Computed values

In3N2P (P1), neutral N self-interstitial (N(i)), 24-atom supercell | r2SCAN meta-GGA (remark: doubtful: the moment doesn't fit the electron count, so bands are partly filled on this k-mesh) | total magnetization of the cell 1.114 μB | highest spin moment of any atom 0.273 μB
Sn2BaO3 (Pnna), neutral Ba-site vacancy (VBa), 24-atom supercell | HSE06 hybrid DFT | calculated widest gap in the density of states around E_F 1.441 eV | calculated HOMO-LUMO gap 0.000 eV
zinc tantalate (C2/m) | DFT-LDA | electron band mass 0.88 m0
MgSbSe2I (C2/m), (100) surface, 6.6 Å film | HSE06 hybrid DFT | mean NN distance 2.645 Å | height difference between the highest and lowest nuclei in the film 4.853 Å | shortest nearest-neighbor distance 2.492 Å
Ag3AsO4 (P-43n) | DFT-LDA | near-Fermi-level density of states (DOS, window half-width ≈ 0.4 eV) 0.316 states/eV per atom
Bi3ScO6 (P21/c) | HSE06 hybrid DFT | calculated bandgap energy 3.37 eV
AgPt2(10-10) surface (P-3m1), film thickness 11.9 Å | r2SCAN meta-GGA | WF 5.13 eV
L21 AlAu2Sc, neutral Au-site vacancy (VAu), 32-atom host supercell, chemical potentials taken from the elemental phases | r2SCAN+D3(BJ) | E_form 1.20 eV
Mo3TaSe7Te (P3m1), neutral Se-site vacancy (VSe) (site 2 of 7), 36-atom supercell | PBEsol+DMFT | long-time d-shell moment in the paramagnet (maximum over sites) 0.062 μB | maximum short-time (τ = 0) d-shell moment 1.770 μB
L12 Ni3Pt, Ni-site Mn (MnNi), 1 out of 24 | SevenNet-0 (machine-learned potential) | substitutional energy -0.15 eV
MnSnSe4, neutral Se vacancy (next to 1 Mn and 2 Sn) in a sheet, 36-atom cell | GGA-PBEsol | WF 5.29 eV
Y6As5Bi(010) surface (C2/m), film thickness 12.4 Å | GGA-PBEsol | specific surface energy 1.53 J/m2